First-principles data

wurtzite aluminum nitride, Zr substituting for Al paired with Sc substituting for Al, charge -1, spin 1, about Cs symmetry, nucleus: Al with 4 N at 1.83 to 1.90 Å, 3.24 Å from the atom with the most spin, mean of 2 alike
functional: PBEsol on HSE06 geometries
remark: the sign means little, as η is near 1
²⁷Al quadrupolar coupling constant: -2.86 MHz